compound  space group  system  functional  remark  surface energy [J/m2]  experimental value
(11-20)-oriented Hg5Te4S surface  R3m  -  DFT-r2SCAN  -  0.12  -
K2(N3)Br  R-3m  (10-14) surface  DFT-r2SCAN  -  0.11  -
Mn6Fe7  R-3m  (01-12) surface  DFT-r2SCAN  -  2.05  -
(0001)-oriented CrSi2-type Sn2Hf surface  -  -  DFT-r2SCAN  -  1.30  -
(103)-oriented SnZrMg2 surface  P4/nmm  -  DFT-r2SCAN  -  0.81  -
(10-2)-oriented CuLi2F4 surface  Pc  -  DFT-r2SCAN  may be polar  0.58  -
Ta18AlGe11  C2  (110) surface  DFT-r2SCAN  -  1.70  -
(102)-oriented FeVAs2 surface  Pmc21  -  DFT-r2SCAN  -  1.17  -
GdMg2Ir  Cmcm  (010) surface  DFT-r2SCAN  -  0.86  -
(041)-oriented SnPdLi4 surface  Cmcm  -  DFT-r2SCAN  perhaps lowered by a distortion  0.73  -
(110)-oriented AlCuCl4 surface  P-42c  -  DFT-r2SCAN  -  0.17  -
(100)-oriented rock salt ZrC surface  Fm-3m  -  DFT (LDA)  -  1.96  ZrC (Fm-3m): mean surface energy = 0.9 J/m²
(11-2)-oriented GaIn2Cu3Se6 surface  C2  -  DFT-r2SCAN  -  0.44  -
(301)-oriented SnRh2Ho surface  I4/mmm  -  DFT-r2SCAN  -  1.41  -
(310)-oriented Ga15ScTe8Se32 surface  I-4  -  DFT-r2SCAN  may be polar  0.30  -
TeSeO4  Ima2  (011) surface  DFT-r2SCAN  -  0.35  -
(010)-oriented Ga3SbTe3 surface  Cm  -  r²SCAN+rVV10  -  0.48  -
(40-3)-oriented Ba6Sb3O2 surface  C2/m  -  DFT-r2SCAN  -  0.34  -
(11-21)-oriented AlIrZr surface  P-62m  -  DFT-r2SCAN  -  1.84  -
(11-1)-oriented CuPrSe2 surface  P21/c  -  DFT-r2SCAN  -  0.43  -
(211)-oriented GaNb4B surface  P4/mcc  -  DFT-r2SCAN  -  2.67  -
(211)-oriented CoFe3 surface  P4/mmm  -  DFT-r2SCAN  -  2.83  -
(114)-oriented In2Mg4N surface  I41/amd  -  DFT-r2SCAN  perhaps lowered by a distortion  0.91  -
(11-21)-oriented SnIrZr surface  P-62m  -  DFT-r2SCAN  -  1.40  -
(112)-oriented IrFeSr2O6 surface  P-1  -  DFT-r2SCAN  -  1.25  -
(010)-oriented wurtzite-derived MgGeN2 surface  -  -  DFT-PBEsol  -  1.80  -
Tl24CdZn7Cl40  I-4m2  (100) surface  DFT-r2SCAN  -  0.17  -
(10-17)-oriented Sc2ON surface  R-3m  -  r²SCAN+rVV10  -  1.83  -
LiMg2Ag2  Cmcm  (021) surface  DFT-r2SCAN  -  0.91  -
(110)-oriented KGdC2O6 surface  C2/c  -  DFT-r2SCAN  -  0.53  -
(013)-oriented Fe4Mn surface  Fmmm  -  DFT-r2SCAN  -  2.12  -
(0001)-oriented C14 Be2Fe surface  -  -  DFT-r2SCAN  -  2.88  -